Computed values

chalcopyrite AgGaS2 [I-42d]
functional: revTPSS
unit-cell edge length a: 5.779 Å
unit-cell edge length c: 10.387 Å
measured: a = 5.756, c = 10.299 Å (chalcopyrite, 301 K, X-ray powder diffraction)